## MoCl₅(ads) on C₂H₅-precovered Mo(110) with a C₂H₅ areal density of 3.6 × 10^14 cm⁻², slab area 1.12 × 10⁻¹⁴ cm² per cell
rev-vdW-DF2 results
remark: the layer rearranges into a higher form than its reference, and a lower one may exist; it may split as it lands
shortest Mo(adsorbate)–Mo(surface) bond length: 2.59 Å
shortest Cl–Mo bond length between adsorbate and surface: 2.43 Å
longest Mo-Cl bond length in the adsorbate: 2.61 Å